Within DFT-r2SCAN, CsRb2RuF6 (Pmmn, orthorhombic) is found to have a volume per atom of 21.6 Å³ per atom.
LaY3Se6 (P21/m, monoclinic) was studied in r²SCAN+rVV10, where its volume per atom equals 26.9 Å³ per atom.
Within r²SCAN+U+rVV10, RbMnRhCl6 (P312) is found to have a volume per atom of 27.9 Å³ per atom.
HfIr2Pt (P4/mmm, tetragonal) was studied in DFT-r2SCAN, where its volume per atom equals 15.5 Å³ per atom.
Ti3Co (I-42m, tetragonal) was studied in DFT-r2SCAN, where its volume per atom equals 15.2 Å³ per atom.
Within DFT-r2SCAN, Ba3CaAu4 (P4/mmm, tetragonal) is found to have a volume per atom of 29.5 Å³ per atom.
Within DFT-r2SCAN, CaPd4Al8 (I4/mmm) is found to have a volume per atom of 16.1 Å³ per atom.
Within DFT-r2SCAN, Ta2NbRh3 (Pmma) is found to have a volume per atom of 15.6 Å³ per atom.
Cu3Ga (Pm-3m) was studied in DFT-r2SCAN, where its volume per atom equals 12.1 Å³ per atom.
Within DFT-r2SCAN, Nb3MoMn8 (P1) is found to have a volume per atom of 14.4 Å³ per atom.
Within DFT-r2SCAN, Sr4AgAuN (Cmcm, orthorhombic) is found to have a volume per atom of 30.1 Å³ per atom.
La4PSe2S (P2/m, monoclinic) was studied in r²SCAN+rVV10, where its volume per atom equals 27.3 Å³ per atom.
Within DFT-r2SCAN, Li2SrCl4 (I-42d) is found to have a volume per atom of 23.3 Å³ per atom.
MnPd7Ge2 (I4/mmm, tetragonal) was studied in DFT-r2SCAN, where its volume per atom equals 15.8 Å³ per atom.
CaZnMnF6 (P-31c, trigonal) was studied in r²SCAN+U, where its volume per atom equals 13.0 Å³ per atom.
TlBi3F10 (Fm-3m, cubic) was studied in DFT-r2SCAN, where its volume per atom equals 15.6 Å³ per atom.